Calculated properties

At the DFT-PBEsol level, Ba2Mg4CoPt (space group C2/m) (2 + 2 superlattice) shows a Pt–neighbour distance averaged over the 6 closest atoms of 2.769 Å and a Co–neighbour distance averaged over the 6 closest atoms of 2.723 Å.
At the DFT (r2SCAN) level, NiPtGe4 (space group P2/m) (1/1 superlattice) shows a Pt–neighbour distance averaged over the 6 closest atoms of 2.545 Å and a Ni–neighbour distance averaged over the 6 closest atoms of 2.392 Å.